Computed values

KTiTe2 (Cm), (010) surface / r2SCAN+rVV10 / surface energy γ: 0.41 J m-2
(112) Pd2Pt2In surface (C2/c) / r2SCAN / surface energy γ: 1.41 J m-2
Sr3BiMn2Ti2O12 (Cc), (110) surface / r2SCAN / surface energy γ: 0.90 J m-2
(10-14) Pb2SbBr surface (R-3m) / r2SCAN / surface energy γ: 0.24 J m-2
(10-1) calcium acetylide surface (P2) / r2SCAN / surface energy γ: 0.58 J m-2
brannerite-type MgV2O6 (C2/m), (111) surface / r2SCAN / surface energy γ: 0.74 J m-2
WRe3C2 (P-6m2), (20-21) surface / r2SCAN / surface energy γ: 3.73 J m-2
Sr7Sc6TiO18 (R-3), (21-31) surface / r2SCAN (remark: may be polar) / surface energy γ: 1.19 J m-2
(0001) calcium magnesium nitride surface (P-3m1) / r2SCAN / surface energy γ: 0.95 J m-2
(431) W4Tc surface (I4/m) / r2SCAN / surface energy γ: 3.47 J m-2
Li2Se2O7 (P-1), (001) surface / r2SCAN / surface energy γ: 0.22 J m-2
(113) Nb2V4InSn surface (P4/mmm) / r2SCAN / surface energy γ: 1.94 J m-2
(221) Fe2Rh2H surface (Cmce) / r2SCAN / surface energy γ: 1.51 J m-2
(001) Ga2IrO6 surface (P2_12_12) / r2SCAN / surface energy γ: 1.29 J m-2
(211) strontia surface (Pm-3m) / r2SCAN (remark: perhaps lowered by a distortion) / surface energy γ: 0.51 J m-2
(100) O'-form diphosphorus pentoxide surface / r2SCAN+rVV10 / surface energy γ: 0.38 J m-2